{"compound": "the reaction CH3CH2CH2CH3* → CH3CH2CH2CH2* + H* on Si-terminated CoSi2(111)", "method": "harmonic transition-state theory on rev-vdW-DF2", "remark": "this method missed its lab check on barriers", "log10 kf(200 °C) in s⁻¹": -0.2, "log10 kf(300 °C) in s⁻¹": 1.9, "log10 kf(400 °C) in s⁻¹": 3.4, "log10 of the reverse rate coefficient in s⁻¹ per surface site at 300 °C, for unit coverages of the reacting species": 1.6, "log10 of the reaction probability per gas-surface collision at 300 °C": -10.8}
{"compound": "reaction MoH2Cp2* → MoHCp2* + H* on Mo(110) precovered with 11.4 O per nm²", "system": "in-plane cell area 1.75 nm²", "method": "harmonic transition-state theory on rev-vdW-DF2", "remark": "this method missed its lab check on clean surfaces' barriers; the layer has a lower arrangement that the search missed; the barrier may be far too high, as the path may not begin at the reactant's lowest pose; the layer rearranges into a higher form than its reference, and a lower one may exist; a lower path, on which other bonds change too, may exist; may be too fast, as any rise to the separated fragments isn't counted", "log10 kf(200 °C) in s⁻¹": -4.8, "log10 kf(300 °C) in s⁻¹": -1.6, "log10 kf(400 °C) in s⁻¹": 0.7, "log₁₀ of the reaction probability per gas-surface collision at 300 °C, without blocking by the layer": -3.6}
{"compound": "dissociation of adsorbed (CH3)2NNH2 into adsorbed CH3N(CH2)NH2 and H on Ru(0001)", "method": "harmonic transition-state theory on r2SCAN+rVV10//rev-vdW-DF2", "remark": "the same calculation in rev-vdW-DF2 missed its lab check on barriers", "log10 kf(200 °C) in s⁻¹": 8.2, "log10 kf(300 °C) in s⁻¹": 9.0, "log10 kf(400 °C) in s⁻¹": 9.5, "log10 of the reverse rate coefficient in s⁻¹ per surface site at 300 °C, for unit coverages of the reacting species": 3.3, "log10 of the reaction probability per gas-surface collision at 300 °C": 0.0}
{"compound": "reaction RhCp(CO)2* → Rh(CO)2* + (Cp)* on Rh(111) precovered with 5.1 O per nm²", "system": "in-plane cell area 1.57 nm²", "method": "harmonic transition-state theory on RPBE//rev-vdW-DF2", "remark": "a lower path may have been missed; DFT didn't follow the whole path; may be too fast, as any rise to the separated fragments isn't counted", "log10 kf(200 °C) in s⁻¹": -3.0, "log10 kf(300 °C) in s⁻¹": -0.1, "log10 kf(400 °C) in s⁻¹": 1.9, "log₁₀ of the reaction probability per gas-surface collision at 300 °C, without blocking by the layer": -12.6}
{"compound": "the reaction CH2CO* → CH2* + CO* on Pt(111)", "method": "harmonic transition-state theory on optB88-vdW//rev-vdW-DF2", "remark": "the same calculation in rev-vdW-DF2 missed its lab check on barriers", "log10 kf(200 °C) in s⁻¹": 3.6, "log10 kf(300 °C) in s⁻¹": 5.4, "log10 kf(400 °C) in s⁻¹": 6.7, "log10 of the reverse rate coefficient in s⁻¹ per surface site at 300 °C, for unit coverages of the reacting species": 1.6, "log10 of the reaction probability per gas-surface collision at 300 °C": 0.0}
{"compound": "loss of one Cl atom from adsorbed CH3Cl to the surface, forming CH3* and Cl*, on Al-terminated RuAl(100)", "method": "harmonic transition-state theory on RPBE//rev-vdW-DF2", "log10 kf(200 °C) in s⁻¹": 10.4, "log10 kf(300 °C) in s⁻¹": 10.9, "log10 kf(400 °C) in s⁻¹": 11.2, "log10 of the reverse rate coefficient in s⁻¹ per surface site at 300 °C, for unit coverages of the reacting species": -10.1, "log10 of the reaction probability per gas-surface collision at 300 °C": -4.4}
{"compound": "formation of Mo(NH2)* and F* from Mo(NH2)F* on the Mo/N-terminated β-Mo2N(001) slab", "method": "harmonic transition-state theory on optB88-vdW//rev-vdW-DF2", "remark": "the same calculation in rev-vdW-DF2 missed its lab check on barriers; the program warned about an electronic state", "log10 kf(200 °C) in s⁻¹": 1.1, "log10 kf(300 °C) in s⁻¹": 3.2, "log10 kf(400 °C) in s⁻¹": 4.7, "log10 of the reverse rate coefficient in s⁻¹ per surface site at 300 °C, for unit coverages of the reacting species": 10.0}
{"compound": "the reaction Al(N(CH3)2)(C2H5)* → Al(C2H5)* + N(CH3)2* on Al-terminated Al3Ti(110)", "method": "harmonic transition-state theory on rev-vdW-DF2", "remark": "this method missed its lab check on barriers", "log10 kf(200 °C) in s⁻¹": 5.4, "log10 kf(300 °C) in s⁻¹": 6.9, "log10 kf(400 °C) in s⁻¹": 7.9, "log10 of the reverse rate coefficient in s⁻¹ per surface site at 300 °C, for unit coverages of the reacting species": 8.3}
{"compound": "the reaction CH3CH(CH2)OH* → CH2CH(CH2)OH* + H* on Ir(111)", "method": "harmonic transition-state theory on RPBE//rev-vdW-DF2", "log10 kf(200 °C) in s⁻¹": 3.9, "log10 kf(300 °C) in s⁻¹": 5.4, "log10 kf(400 °C) in s⁻¹": 6.4, "log10 of the reverse rate coefficient in s⁻¹ per surface site at 300 °C, for unit coverages of the reacting species": 5.4}
{"compound": "the reaction CH3CH2OH* + Cl* → CH3CH2O* + HCl* on Cu(111)", "method": "harmonic transition-state theory on r2SCAN+rVV10//rev-vdW-DF2", "remark": "the same calculation in rev-vdW-DF2 missed its lab check on barriers; a lower minimum lies just before the saddle", "log₁₀(k1/s⁻¹), forward step, per site with θ = 1 for each adsorbed reactant, T = 200 °C": 1.2, "log₁₀(k1/s⁻¹), forward step, per site with θ = 1 for each adsorbed reactant, T = 300 °C": 3.2, "log₁₀(k1/s⁻¹), forward step, per site with θ = 1 for each adsorbed reactant, T = 400 °C": 4.6}
{"compound": "CH3CH(CH3)NCHCHNC(CH3)CH3* → CH3CH(CH3)NCHCHNC(CH2)CH3* + H* on Al/Co-terminated CoAl(110)", "method": "harmonic transition-state theory on RPBE//rev-vdW-DF2", "remark": "the program warned about an electronic state", "log10 kf(200 °C) in s⁻¹": 6.7, "log10 kf(300 °C) in s⁻¹": 7.9, "log10 kf(400 °C) in s⁻¹": 8.8, "log10 of the reverse rate coefficient in s⁻¹ per surface site at 300 °C, for unit coverages of the reacting species": 2.5}
{"compound": "the reaction Mo(N(CH3)2)4* → Mo(N(CH3)2)3* + N(CH3)2* on Si-terminated tetragonal MoSi2(112)", "method": "harmonic transition-state theory on rev-vdW-DF2", "remark": "this method missed its lab check on barriers; the path may rise further; the barrier may be too low, as DFT didn't follow the whole path; only an estimate, as no saddle converged", "log10 kf(200 °C) in s⁻¹": 7.9, "log10 kf(300 °C) in s⁻¹": 8.7, "log10 kf(400 °C) in s⁻¹": 9.2, "log10 of the reverse rate coefficient in s⁻¹ per surface site at 300 °C, for unit coverages of the reacting species": -22.7, "log10 of the reaction probability per gas-surface collision at 300 °C": 0.0}
{"compound": "*CH3CHCHC → *CH2CHCHC + *H on t-WSi2(112) (tetragonal phase, Si-terminated)", "method": "harmonic transition-state theory on r2SCAN+rVV10//rev-vdW-DF2", "remark": "the same calculation in rev-vdW-DF2 missed its lab check on barriers", "log10 kf(200 °C) in s⁻¹": 0.5, "log10 kf(300 °C) in s⁻¹": 2.7, "log10 kf(400 °C) in s⁻¹": 4.2}
{"compound": "CH3OH* → CH3O* + H* on Ni/Si-terminated NiSi(111)", "method": "harmonic transition-state theory on rev-vdW-DF2", "remark": "this method missed its lab check on barriers", "log10 kf(200 °C) in s⁻¹": 11.5, "log10 kf(300 °C) in s⁻¹": 11.8, "log10 kf(400 °C) in s⁻¹": 11.9, "log10 of the reverse rate coefficient in s⁻¹ per surface site at 300 °C, for unit coverages of the reacting species": -0.8, "log10 of the reaction probability per gas-surface collision at 300 °C": 0.0}
{"compound": "surface decomposition of CH3I* to CH3* + I* on the Al termination of θ-CuAl2(001)", "method": "harmonic transition-state theory on rev-vdW-DF2", "remark": "this method missed its lab check on barriers", "log10 kf(200 °C) in s⁻¹": 6.3, "log10 kf(300 °C) in s⁻¹": 7.3, "log10 kf(400 °C) in s⁻¹": 8.0, "log10 of the reverse rate coefficient in s⁻¹ per surface site at 300 °C, for unit coverages of the reacting species": -7.2, "log10 of the reaction probability per gas-surface collision at 300 °C": -3.1}
{"compound": "elementary step TaCl5* → TaCl4* + Cl* on the N-terminated (10-11) surface of ε-phase TaN", "method": "harmonic transition-state theory on optB88-vdW//rev-vdW-DF2", "remark": "the same calculation in rev-vdW-DF2 missed its lab check on barriers; it probably has a faster way to split", "log10 kf(200 °C) in s⁻¹": 11.4, "log10 kf(300 °C) in s⁻¹": 11.5, "log10 kf(400 °C) in s⁻¹": 11.5, "log10 of the reverse rate coefficient in s⁻¹ per surface site at 300 °C, for unit coverages of the reacting species": -4.0, "log10 of the reaction probability per gas-surface collision at 300 °C": 0.0}
{"compound": "loss of one F atom from adsorbed SiFI to the surface, forming SiI* and F*, on Si-terminated NbSi2(10-12)", "method": "harmonic transition-state theory on RPBE//rev-vdW-DF2", "remark": "the surface itself rearranges", "log10 kf(200 °C) in s⁻¹": 7.6, "log10 kf(300 °C) in s⁻¹": 8.4, "log10 kf(400 °C) in s⁻¹": 9.0}
{"compound": "cyclo[CH(SiI2)CHCHCHCH](ads) → cyclo[CH(SiI)CHCHCHCH](ads) + I(ads) over Si-terminated Mo3Si (110)", "method": "harmonic transition-state theory on RPBE//rev-vdW-DF2", "log10 kf(200 °C) in s⁻¹": 10.1, "log10 kf(300 °C) in s⁻¹": 10.5, "log10 kf(400 °C) in s⁻¹": 10.8, "log10 of the reverse rate coefficient in s⁻¹ per surface site at 300 °C, for unit coverages of the reacting species": 10.7}
{"compound": "surface step Ni(CH2CCH2)(ads) → Ni(ads) + CH2CCH2(ads) on NiSi2(111) with Si termination", "method": "harmonic transition-state theory on optB88-vdW//rev-vdW-DF2", "remark": "the same calculation in rev-vdW-DF2 missed its lab check on barriers; the saddle has no imaginary mode on a rigid slab", "log10 kf(200 °C) in s⁻¹": 10.6, "log10 kf(300 °C) in s⁻¹": 11.0, "log10 kf(400 °C) in s⁻¹": 11.3, "log10 of the reverse rate coefficient in s⁻¹ per surface site at 300 °C, for unit coverages of the reacting species": 8.8}
{"compound": "bond scission in SiBr3Cl* yielding SiBr3* + Cl* on Si-terminated TiSi(210) (axes chosen so that b < c < a)", "method": "harmonic transition-state theory on optB88-vdW//rev-vdW-DF2", "remark": "the same calculation in rev-vdW-DF2 missed its lab check on barriers; the path may rise further; only an estimate, as no saddle converged", "log10 kf(200 °C) in s⁻¹": 10.0, "log10 kf(300 °C) in s⁻¹": 10.4, "log10 kf(400 °C) in s⁻¹": 10.7, "log10 of the reverse rate coefficient in s⁻¹ per surface site at 300 °C, for unit coverages of the reacting species": -6.9, "log10 of the reaction probability per gas-surface collision at 300 °C": -0.1}
{"compound": "conversion of adsorbed Al(CH3)3 and adsorbed IrF6 into adsorbed Al(CH3)3F and adsorbed IrF5 on Al/Ir-terminated IrAl(110)", "method": "harmonic transition-state theory on RPBE//rev-vdW-DF2", "remark": "a bond is so stretched that an adsorbate may be little more than its pieces; the surface itself rearranges; the barrier may be far too high, as the path may not begin at the reactant's lowest pose; only an estimate, as no saddle converged", "log₁₀(k1/s⁻¹), forward step, per site with θ = 1 for each adsorbed reactant, T = 200 °C": 3.2, "log₁₀(k1/s⁻¹), forward step, per site with θ = 1 for each adsorbed reactant, T = 300 °C": 4.6, "log₁₀(k1/s⁻¹), forward step, per site with θ = 1 for each adsorbed reactant, T = 400 °C": 5.6}
{"compound": "surface reaction Ti(NH)F4* + H* ⟶ Ti(NH)F3* + HF* on the N/Ti-terminated TiN(100) slab", "method": "harmonic transition-state theory on optB88-vdW//rev-vdW-DF2", "remark": "the same calculation in rev-vdW-DF2 missed its lab check on barriers; a reactant or product has no intact minimum", "log₁₀(k1/s⁻¹), forward step, per site with θ = 1 for each adsorbed reactant, T = 200 °C": -3.7, "log₁₀(k1/s⁻¹), forward step, per site with θ = 1 for each adsorbed reactant, T = 300 °C": -0.8, "log₁₀(k1/s⁻¹), forward step, per site with θ = 1 for each adsorbed reactant, T = 400 °C": 1.3}
{"compound": "loss of one H atom from adsorbed CHCC to the surface, forming CCC* and H*, on Si-terminated TaSi2(10-12)", "method": "harmonic transition-state theory on rev-vdW-DF2", "remark": "this method missed its lab check on barriers; the surface itself rearranges", "log10 kf(200 °C) in s⁻¹": 1.2, "log10 kf(300 °C) in s⁻¹": 3.3, "log10 kf(400 °C) in s⁻¹": 4.7, "log10 of the reverse rate coefficient in s⁻¹ per surface site at 300 °C, for unit coverages of the reacting species": 5.3}
{"compound": "the reaction NH3* + F* → NH2* + HF* on W(110)", "method": "harmonic transition-state theory on rev-vdW-DF2", "remark": "this method missed its lab check on barriers; a lower minimum lies just before the saddle", "log₁₀(k1/s⁻¹), forward step, per site with θ = 1 for each adsorbed reactant, T = 200 °C": 2.0, "log₁₀(k1/s⁻¹), forward step, per site with θ = 1 for each adsorbed reactant, T = 300 °C": 3.7, "log₁₀(k1/s⁻¹), forward step, per site with θ = 1 for each adsorbed reactant, T = 400 °C": 4.9}